SevenNet-l3i5 (machine-learned potential) predicts that CaRhNiSi2 (space group I-4m2) has an elastic stiffness c44 of 49.10 GPa, a VRH Poisson's ratio of 0.321, a speed of sound (longitudinal, polycrystalline) of 5.739 km/s, a polycrystalline transverse sound velocity of 2.947 km/s and a Debye temperature from elastic constants of 388.0 K. DD-r2SCANH+SOC gives BaMgAsBr (space group P4/nmm) (-2% biaxial strain in the (110) plane) a calculated bandgap of 2.25 eV. HSE06 predicts that Rb2SnCl6 (space group P-3m1) has a ΔH_f of -1.58 eV atom⁻¹. Experimentally, Rb2SnCl6 (Fm-3m) has a formation enthalpy of -1529 kJ/mol (single crystal, 298 K). mBEEF predicts that cubic ScPdAuZn (space group F-43m) has a calculated bandgap of 0.00 eV.